Simulation summary

Crystal & Symmetry & Case & Method & Remark & Electron affinity [eV] \\
\hline
alpha-Na₂UO₄ (100) & - & 8.5 Å slab & r²SCAN & - & 4.16 \\
Ga5NPAs3 & Cm & (010) surface, 5.7 Å film & WC & - & 4.59 \\
rhombohedral Sn₄GeTe₅ (112̄0) & R3̄m, rhombohedral & 4.4 Å slab & DFT-LDA & - & 4.11 \\
HfSnGe2O8 & Imm2 & (100) surface, 9.8 Å film & HSE & - & 5.44 \\
In₂S₃ & - & arsenic replacing sulfur (site 3 of 3) in a sheet, 1 of 12 replaced & GGA-PBEsol & doubtful & 5.71 \\
RhSbS3 & - & sheet & optB86b-vdW & - & 4.91 \\
Cs4PtO4 & I4/m & (001) surface, 8.8 Å film & HSE & doubtful: this k-mesh is coarse for a metal & 2.10 \\
monoclinic MgCdSeTe (010) & Cc, monoclinic & 8.8 Å slab & TM & - & 3.63 \\